DFT (LDA) run on Au2Cu, (001) film, about 11 Å thick, with Pd for the outermost Au finished: workfunction = 5.45 eV
DFT-HSE06 run on Mg-In compound Mg2In7 [No. 162], (10-11) surface, 8.4 Å film finished: workfunction = 3.90 eV
DFT-HSE06 run on zirconium nickel germanide ZrNiGe [No. 62], (001) surface, 3.6 Å film finished: workfunction = 3.43 eV
DFT-HSE06 run on V-Pd-Cu compound VPd6Cu5 [No. 65], (010) surface, 17.5 Å film finished: workfunction = 4.58 eV
DFT-PBEsol run on Ca2AlSi, (010) film, about 11 Å thick (on the ordered crystal's own axes), with Sr for the outermost Ca finished: workfunction = 3.07 eV
DFT-PBEsol run on FePt3 [P63/mmc], (10-10) surface, 9.5 Å film finished: workfunction = 5.47 eV
BEEF-vdW run on Ca-Sc-Ni compound CaSc4Ni5 [No. 123], (101) surface, 12.4 Å film finished: workfunction = 3.66 eV
DFT-r2SCAN run on Mo-Al compound Mo2Al [No. 164], (10-11) surface, 6.6 Å film finished: workfunction = 3.89 eV
DFT (LDA) run on niobium iron phosphide NbFeP [No. 62], (010) surface, 5.3 Å film (remark: doubtful) finished: workfunction = 4.41 eV
DFT-PBEsol run on Ti-Pd-Ni-Au compound TiPdNiAu [No. 119], (100) surface, 9.6 Å film finished: workfunction = 4.56 eV
DFT-PBEsol run on DyCd [Pm-3m], (110) surface, 5.3 Å film finished: workfunction = 3.34 eV
mBEEF run on WFeIr2 [I4/mmm], (100) surface, 7.7 Å film (remark: doubtful) finished: workfunction = 5.06 eV
vdW-DF-cx run on LaIr2B2C [I4/mmm], (100) surface, 3.8 Å film finished: workfunction = 3.87 eV
DFT (LDA) run on UAsTe(100) [No. 129], 6.1 Å film finished: workfunction = 3.95 eV
DFT-PBEsol run on Y-Pd-Ga compound Y5Pd4Ga [No. 123], (110) surface, 7.4 Å film finished: workfunction = 3.43 eV
DFT-r2SCAN run on Ru-Co-Ni compound RuCo4Ni2 [No. 107], (100) surface, 6.3 Å film (remark: doubtful: the cells may differ in a second way, such as a distortion that only some of them made, so their differences needn't come from the stated change) finished: workfunction = 4.41 eV
DFT-PBEsol run on Ta-Nb compound Ta6Nb [No. 148], (11-20) surface, 12.3 Å film finished: workfunction = 4.28 eV
DFT-HSE06 run on Ti-Nb-V-Ir compound TiNbVIr, (110)-oriented slab, about 13 Å thick, with Pt for the outermost Ir finished: workfunction = 4.40 eV
DFT-PBEsol run on barium titanium manganese selenide Ba2TiMnSe6 [No. 164], (10-10) surface, 18.0 Å film (remark: not the ground state) finished: workfunction = 4.07 eV
DFT-r2SCAN run on tin telluride SnTe [No. 194], (10-10) surface, 11.2 Å film (remark: doubtful: this method may have relaxed the cell to another structure than the given one) finished: workfunction = 4.39 eV; vs measured: SnTe (Fm-3m): work function 5.1 eV (8e+20 carriers per cm³, p-type, from Al-Al2O3-SnTe junction, tunnelling)
HSE03 run on Pd-Al compound Pd2Al [No. 62], (001) surface, 15.6 Å film finished: workfunction = 4.43 eV
rVV10 run on palladium copper bromide PdCuBr6 [No. 12], ultrathin sheet, 2 layers finished: workfunction = 6.26 eV
DFT-PBEsol run on U-Pt compound UPt [No. 63], (001) surface, 6.0 Å film finished: workfunction = 3.72 eV
DFT-PBEsol run on hafnium nickel germanide HfNi6Ge6 [No. 191], (10-11) surface, 11.4 Å film finished: workfunction = 4.80 eV